Simulation summary

orthorhombic Ca-Rh-Zn compound Ca2Rh2Zn (No. 71) by r²SCAN => volume per atom 20 Å^3/atom
tetragonal Y4SiS3 (No. 139) by r²SCAN => volume per atom 22 Å^3/atom